{"compound": "clean GaAs(001)-c(4×4)β", "system": "reaction SiH4(g) → SiH3* + H* (dissociative adsorption) at the two atoms of one dimer (bare As and bare As), the dimer is the middle one of its block, 1.28 nm² cell", "method": "r²SCAN+rVV10", "remark": "other bonds change too", "d_Si-As (new bond, final state) [Å]": 2.37, "d_H-As (new bond, final state) [Å]": 1.56}